At the DFT (PBEsol) level, In$_3$PAs$_2$ (space group I$\bar{4}$m2, tetragonal) shows a G$_{VRH}$ of 27.92 GPa, an E$_{VRH}$ of 72.33 GPa, a C11 of 102.2 GPa, a C12 of 28.15 GPa, a C13 of 46.70 GPa and a C33 of 82.90 GPa. According to DFT (PBEsol), Al$_6$Ir$_2$CoTi$_3$ (space group Cmmm, orthorhombic) (remark: doubtful: it relaxed to a cell whose proportions differ from the given one's by over 8%) has a DOS within ~0.4 eV of E$_F$ of 0.665 states/eV per atom, a G$_{VRH}$ of 87.64 GPa, an E$_{VRH}$ of 221.1 GPa, a highest Γ-point phonon frequency of the simulation cell of 378.3 cm-1, a mixing energy relative to TiCoAl$_2$ and TiIrAl$_2$ in the P4/mmm structure of 2.403 meV atom⁻¹ and a Hill-averaged Poisson ratio of 0.262. At the N12 level, Al$_2$Mo$_3$Hf$_2$Ta (space group C2, monoclinic) shows a DOS within ~0.2 eV of E$_F$ of 1.159 states/eV per atom. According to PBEsol+SOC, TaTiVC$_3$ (space group C2, monoclinic) has a DOS within ~0.4 eV of E$_F$ of 0.406 states/eV per atom. According to DFT-LDA, MoOBr$_2$I$_2$ (space group C2/m, monoclinic) (+1.5% biaxial strain in the (001) plane, other dimensions held) has a lowest q = 0 optical phonon frequency ν$_{opt}$ (minus sign if imaginary) of -50.32 cm-1. At the DFT (PBEsol) level, Pt$_4$Ir (space group I4/m, tetragonal) (+2% uniaxial strain along [110], other dimensions held) (remark: without LO-TO splitting) shows a maximum zone-center phonon frequency (no LO-TO splitting) of 174 cm-1. According to HISS+SOC, WTaTi$_2$N$_4$ (space group I4/mmm, tetragonal) has a DOS within ~0.2 eV of E$_F$ of 0.336 states/eV per atom. According to hybrid DFT (HSE06), Ga$_2$Se$_3$ (space group R$\bar{3}$c, rhombohedral) has a DOS within ~0.2 eV of E$_F$ of 0.056 states/eV per atom. At the DFT (r2SCAN) level, Ga$_3$Ti$_2$B (space group Imm2, orthorhombic) shows a DOS within ~0.4 eV of E$_F$ of 0.305 states/eV per atom and a highest Γ-point phonon frequency of the simulation cell of 606.3 cm-1. At the DFT (r2SCAN) level, Sc$_2$Sb (space group P4/nmm, tetragonal) shows a cell parameter a of 4.218 Å, a cell length c of 7.811 Å, a density ρ of 5.059 g/cc, a nearest-neighbor distance averaged over all atoms of 2.953 Å and an avg. distance from Sc to its 5 NNs of 3.000 Å. As measured, it has a = 4.205, c = 7.79 Å (Cu2Sb type). At the DFT (PBEsol) level, Al$_2$Ga$_2$N$_3$P (space group P3m1, trigonal) (on the lattice of In2Al2N3P) (remark: without LO-TO splitting) shows a maximum zone-center phonon frequency (no LO-TO splitting) of 596 cm-1. According to hybrid DFT (HSE06), Pb3Hg3S4Se2 (space group P3m1) has an E$_f$ of -0.3 eV atom⁻¹.